{"formula": "TiNb2TaC4", "sg": "P2/m", "case": "+4.5% uniaxial strain along [100]", "xc": "r2SCAN", "N(E) within ~0.2 eV of E_F [states/eV per atom]": 0.339, "strain energy per atom [meV per atom]": 32.13, "axial stress under uniaxial loading (tensile positive) [GPa]": 20.68}
{"formula": "Mn3PrC2", "sg": "P6/mmm", "xc": "PBE", "remark": "doubtful", "N(E) within ~0.2 eV of E_F [states/eV per atom]": 0.953, "degree of spin polarisation around E_F [%]": -69.06, "maximum local spin moment [Bohr magnetons]": 1.743}
{"formula": "Nb2WV2C5", "sg": "R-3m", "case": "(0001) biaxial strain, ε_∥ = +2%, ε_⊥ = 0", "xc": "PBEsol", "N(E) within ~0.2 eV of E_F [states/eV per atom]": 0.535, "strain energy per atom [meV per atom]": 17.88, "avg. in-plane stress (+ = tension) [GPa]": 13.98}
{"formula": "NaGa4", "sg": "I4/mmm", "case": "-3.6% biaxial strain in the (001) plane", "xc": "PBE", "N(E) within ~0.2 eV of E_F [states/eV per atom]": 0.198, "avg. in-plane stress (+ = tension) [GPa]": -3.338}
{"formula": "ordered ReS1.5Se0.5", "case": "2D slab", "xc": "AM05", "N(E) within ~0.2 eV of E_F [states/eV per atom]": 0.255}
{"formula": "ReMo2S3Se3", "case": "2D slab, biaxial strain ε_∥ = +0.75%", "xc": "LDA+SOC", "remark": "doubtful: the average over energy may be far from the value at the Fermi level itself, and can even change the other way", "N(E) within ~0.2 eV of E_F [states/eV per atom]": 0.491}
{"formula": "Al2VTi", "sg": "Pmmm", "case": "in the unit cell of TiVSi2", "xc": "LDA", "N(E) within ~0.2 eV of E_F [states/eV per atom]": 0.757, "average v_F [10⁵ m/s]": 3.739}
{"formula": "full-Heusler Co2MnGe", "xc": "PW91", "N(E) within ~0.2 eV of E_F [states/eV per atom]": 0.314, "average v_F [10⁵ m/s]": 5.150, "degree of spin polarisation around E_F [%]": 98.49, "maximum local spin moment [Bohr magnetons]": 2.951, "experiment": "ordered moment = 3.6 μB (L21, for Mn)"}
{"formula": "InAlO3", "sg": "Pm-3m", "case": "at 8 GPa", "xc": "revPBE", "N(E) within ~0.2 eV of E_F [states/eV per atom]": 0.245}
{"formula": "MgGe2TiTe5", "sg": "P3m1", "xc": "LDA", "N(E) within ~0.2 eV of E_F [states/eV per atom]": 0.435, "maximum local spin moment [Bohr magnetons]": 0.006}
{"formula": "CdPbSeTe", "sg": "Amm2", "xc": "r2SCAN", "N(E) within ~0.2 eV of E_F [states/eV per atom]": 0.089}
{"formula": "beta-AlLi", "xc": "r2SCAN", "N(E) within ~0.2 eV of E_F [states/eV per atom]": 0.154, "average v_F [10⁵ m/s]": 5.254, "polycrystalline shear modulus in the Voigt-Reuss-Hill approximation [GPa]": 40.28, "aggregate Young's modulus Y (VRH) [GPa]": 94.95, "elastic constant C11 [GPa]": 78.31, "elastic constant C12 [GPa]": 34.72}
{"formula": "SnGeSi", "sg": "C2/m", "case": "(001)-plane biaxial strain: -0.5%", "xc": "PBEsol+SOC", "N(E) within ~0.2 eV of E_F [states/eV per atom]": 0.098}
{"formula": "Si4C3Ge", "sg": "Cm", "xc": "PBEsol", "N(E) within ~0.2 eV of E_F [states/eV per atom]": 0.209}
{"formula": "MoW2TaN4", "sg": "P3m1", "xc": "PBEsol", "N(E) within ~0.2 eV of E_F [states/eV per atom]": 0.710}
{"formula": "CuAuCo", "sg": "P3m1", "case": "P = 2.5 GPa", "xc": "PBEsol", "N(E) within ~0.2 eV of E_F [states/eV per atom]": 0.932, "maximum local spin moment [Bohr magnetons]": 1.691}
{"formula": "MoZrLi2O4", "sg": "P-6m2", "case": "(0001)-plane biaxial strain: +3%", "xc": "r2SCAN+rVV10", "N(E) within ~0.2 eV of E_F [states/eV per atom]": 0.532}
{"formula": "InLaSb", "sg": "I4_1md", "case": "in the unit cell of LaInBi", "xc": "AM05", "N(E) within ~0.2 eV of E_F [states/eV per atom]": 0.473}
{"formula": "HoB2", "sg": "P6/mmm", "xc": "r2SCAN", "remark": "doubtful", "N(E) within ~0.2 eV of E_F [states/eV per atom]": 0.310, "degree of spin polarisation around E_F [%]": -6.74}
{"formula": "Al2CoIr", "sg": "Fm-3m", "case": "under uniaxial strain of +2% in the [111] direction", "xc": "LDA", "N(E) within ~0.2 eV of E_F [states/eV per atom]": 0.403, "average v_F [10⁵ m/s]": 3.574}
{"formula": "RuNbLaKO6", "sg": "F-43m", "xc": "vdW-DF-cx", "remark": "doubtful", "N(E) within ~0.2 eV of E_F [states/eV per atom]": 0.436, "maximum local spin moment [Bohr magnetons]": 0.000}
{"formula": "A15 Cr3Ge", "case": "under uniaxial strain of -3% in the [110] direction", "xc": "PBE", "N(E) within ~0.2 eV of E_F [states/eV per atom]": 0.774, "strain energy per atom [meV per atom]": 11.69, "axial stress under uniaxial loading (tensile positive) [GPa]": -10.55}
{"formula": "W3NbTa2", "sg": "Cmmm", "case": "(001) biaxial strain, ε_∥ = +2%, ε_⊥ = 0", "xc": "PBE", "N(E) within ~0.2 eV of E_F [states/eV per atom]": 0.766}
{"formula": "CoNiRuTa", "sg": "Pmmm", "xc": "LDA", "N(E) within ~0.2 eV of E_F [states/eV per atom]": 1.022, "average v_F [10⁵ m/s]": 2.747, "degree of spin polarisation around E_F [%]": 1.27, "maximum local spin moment [Bohr magnetons]": 0.385}
{"formula": "PtCoSi2", "sg": "P4/mmm", "xc": "PBE", "N(E) within ~0.2 eV of E_F [states/eV per atom]": 0.604, "average v_F [10⁵ m/s]": 5.070}
{"formula": "Ag2CuSn", "sg": "P3m1", "xc": "r2SCAN", "N(E) within ~0.2 eV of E_F [states/eV per atom]": 0.300}
{"formula": "InAuSb2", "sg": "P3m1", "xc": "rVV10", "N(E) within ~0.2 eV of E_F [states/eV per atom]": 0.596, "average v_F [10⁵ m/s]": 5.877}
{"formula": "B2 TiAl", "sg": "Pm-3m", "xc": "PBEsol", "N(E) within ~0.2 eV of E_F [states/eV per atom]": 1.206, "average v_F [10⁵ m/s]": 2.696}
{"formula": "SnTaTiTe6", "sg": "P3m1", "case": "P = 4 GPa", "xc": "PBE+D3(BJ)", "N(E) within ~0.2 eV of E_F [states/eV per atom]": 0.573}
{"formula": "LuZnTlC2", "sg": "P-4m2", "xc": "rev-vdW-DF2", "remark": "doubtful", "N(E) within ~0.2 eV of E_F [states/eV per atom]": 0.311}
{"formula": "Ni6BAs2", "sg": "P-62m", "xc": "LDA", "N(E) within ~0.2 eV of E_F [states/eV per atom]": 0.248}
{"formula": "NiNa2As2", "sg": "Cmcm", "xc": "LDA", "N(E) within ~0.2 eV of E_F [states/eV per atom]": 0.235}